Calculated properties

WC predicts that MoN in #194 has a DOS within ~0.4 eV of E$_{F}$ of 0.422 states/eV per atom.